First-principles data

At the LDA on r2SCAN+rVV10 geometries level, a shorted FeCAP made of (001)-oriented Pca21 ZrO2 and (0001)-oriented, zirconium-terminated ZrB2 electrodes (8 cation planes thick, AlB2-type ZrB2 strained to fit the film, abrupt single-domain model, polarization counted from cubic fluorite) (remark: not checked against measurements; the film became distorted at an interface) shows an internal electric field along the film normal (positive along the polarization) of -2.4 MV/cm.